DFT results

Ca3AlAs3 [Pnma] (temperature: 300) was studied in HSE06, where its HSE06 lattice thermal conductivity κ_lat in the c direction at room temperature from the phonon Boltzmann equation equals 1.45 W m-1 K-1.
TiMoC₂ [R3̄m, #166] was studied in r²SCAN, where its atomic volume equals 10 A^3/atom.
InGeAs [Imm2] was studied in r²SCAN+rVV10, where its atomic volume equals 26 A^3/atom.
Zr3ZnN [Cmcm] was studied in r²SCAN, where its phonon-limited resistivity at room temperature along the most conductive direction (r2SCAN, with any spin-orbit correction) equals 29.35 μΩ cm.
Mn₃Fe₈Si₅ [Pm3̄m, #221] was studied in r²SCAN+DMFT at 600 K with a fixed double counting, where its light transmittance τv (metal film, thickness 10 nm, DMFT) equals 16 %, its band gap in the paramagnetic state (DMFT optics) equals 0.0 eV, its DMFT optical spectral weight below 0.5 eV relative to band theory equals 42 %, its DMFT-calculated linear absorption coefficient for 5000 nm light equals 15.2 per μm, its DMFT reflectance at 5000 nm equals 72 % and its solar-weighted absorptance of a smooth, flat surface from dynamical mean-field theory equals 42.3 %.
KSi₆O₂N₇ [Cm, #8] was studied in HSE06, where its atomic volume equals 12 A^3/atom.
SrGa2Se2S2 [Fddd] was studied in the Bethe-Salpeter equation (on r²SCAN's bands), where its BSE binding energy of the lowest singlet exciton equals 0.253 eV and its E(first non-dark singlet) − E(S1) equals 253 meV.
Ruddlesden-Popper Ba₂SnO₄ was studied in r²SCAN, where its maximum directional lattice thermal conductivity at room temperature from the Boltzmann transport equation with r2SCAN equals 6.66 W m-1 K-1.
CuMg₃O₄ [I4/mcm, #140] (element: O) was studied in harmonic phonons in HSE06 (with PBEsol+U's Born charges), where its rms vibrational amplitude of oxygen along a single axis at 0 K with the HSE06 hybrid functional equals 0.0518 Å and its rms vibrational amplitude of oxygen along a single axis at 298 K with the HSE06 hybrid functional equals 0.066 Å.
BaBi₂ [Cmcm, #63] was studied in r²SCAN+rVV10, where its ħω_p,a equals 5.12 eV, its intraband plasma frequency for b-axis polarisation equals 0.90 eV, its plasma frequency along the c axis equals 4.17 eV and its plasma frequency maximized over polarization directions equals 5.12 eV.
K₆Ti₂O₇ [P2₁/c, #14] was studied in G0W0@r²SCAN, with spin-orbit coupling where it matters, averaged at 300 K, over all directions, where its G0W0 avg. electron mass m* equals 0.64 mₑ.
Within r²SCAN+rVV10, the (321) surface of BaCd [Pm-3m] (remark: perhaps lowered by a distortion) is found to have a γ_surf of 0.6 J m-2.
Within r²SCAN, Li₃LuBr₆ [C2, #5] is found to have a K0 of 17 GPa.
Within r²SCAN+rVV10, a (0001)-oriented Sc₂TeS₂ surface [P3̄m1, #164] is found to have a valence band maximum below the vacuum level of 6.2 eV.
NiMnFeO4 [Imma] was studied in r²SCAN, where its atomic volume equals 10 A^3/atom.
Li2SrSiTe4 [I-42m] was studied in strained cells' stresses (r²SCAN+rVV10), where its P-wave modulus M as provided to AMSET equals 51 GPa.